Calculated properties

With HSE06 ΔSCF on r²SCAN+rVV10 geometries, we obtain for an Al atom (bonded to 3 C, and to O of the surface) of intact adsorbed AlEt3 on amorphous Al2O3 with 7.2 OH per nm² (coverage 0.90 per nm²) (remark: its lab check passed, but had no case like this; one small patch, and a learned potential made the glass; the surface is metastable, as it has a lower form; its calibration, in a metal, may not carry over) an Al 2p3/2 core ionization energy (relative to the vacuum level of the surface with no adsorbate, calibrated using one experimental peak) of 76.80 eV.